{"compound": "tetragonal TiNb₂Mo₅ intermetallic", "space_group": "No. 139", "system": "hafnium incorporated on the titanium sublattice (Hf_Ti), 1-in-4 replacement", "method": "r²SCAN+SOC", "density of states N(E) averaged over approximately E_F ± 0.4 eV [states/eV per atom]": 0.755}
{"compound": "monoclinic K₂PbSn₂Se₄ (potassium lead tin selenide)", "space_group": "No. 12", "system": "(010) facet, 6.2 Å thick layer", "method": "HSE06 hybrid DFT", "average nearest-neighbor distance [angstrom]": 2.751, "film thickness (nucleus to nucleus) [angstrom]": 4.170, "minimum nearest-neighbour distance [angstrom]": 2.463}
{"compound": "tetragonal Ba3 O5 Si1", "space_group": "No. 140", "system": "chromium incorporated on the silicon sublattice (Cr_Si), 1-in-4 replacement", "method": "r2SCAN meta-GGA", "total spin moment per cell [μ_B]": 2, "largest on-site spin moment [μ_B]": 1.563}
{"compound": "rhombohedral AgCoTe₂ (silver cobalt telluride)", "space_group": "No. 166", "method": "MACE-MPA-0 (machine-learned potential)", "volume per atom [Å³/atom]": 24.6}